Calculated properties

rev-vdW-DF2 gives an ordered monolayer of the thiol C12H23F3S (R-SH → RS* + ½ H2, R = 12,12,12-trifluorododecyl) on bare Al(111) (4.15 molecules per nm², 2 per cell) (remark: this kind of calculation missed its lab check; such changes were mostly too negative; a thicker slab binds a little more weakly) a change in work function on coating of 0.89 eV.